DFT results

rVV10 predicts that Bi3AlS6 (space group R3m) has a formation energy of -0.6 eV/atom.
MACE-MPA-0 (machine-learned potential) gives LaYCdZn (space group P4mm) a formation energy of -0.3 eV/atom.